Calculated properties

| formula | case | theory | remark | log10 of the equilibrium site occupancy (fraction of sites) by the intact molecule at 250 °C, neglecting reactions |
|---|---|---|---|---|
| amorphous SiO2 with 4.1 OH per nm² | H2 adsorbed on a full inhibitor layer of (dimethylamino)trimethylsilane (bound by SiMe3(NMe2) + H* → SiC3H9* + C2H7N; 2.8 per nm²), 1.45 nm² cell, gas at 10 Pa | transition-state theory on HSE06-D3(BJ)//r2SCAN+rVV10 | r2SCAN+rVV10 missed its lab check on layers' densities and losses; one patch of a glass that a learned potential made; the slab has a lower form | -6.4 |